* GeS in Imm2: r2SCAN and r2SCAN+rVV10 (remark: signs depend on the cell's orientation) clamped-ion electro-optic coefficient r23 0.88 pm/V, clamped-ion electro-optic coefficient r33 -2.62 pm/V, clamped-ion electro-optic coefficient r51 -0.30 pm/V, clamped-ion electro-optic coefficient r13 -0.30 pm/V, clamped-ion electro-optic coefficient r42 0.67 pm/V